DFT results

Hf2CO in P-3m1; GGA-PBEsol; mean atomic volume 11.9 Å^3/atom